Calculated properties

* orthorhombic CaNiIn₂ [#63], (001) surface plane, 15.0 Å slab: HSE06 electron work function 4.1 eV
* orthorhombic Hf₃Rh₂CuGaAl₂ [#38], (010) surface plane, 6.2 Å slab: r²SCAN+SOC electron work function 4.2 eV
* orthorhombic scandium monosilicide [#62], (001) surface plane, 5.3 Å slab: WC electron work function 3.7 eV
* tetragonal MgHf₄In₅ [#123], (101) surface plane, 6.1 Å slab: PBEsol electron work function 3.8 eV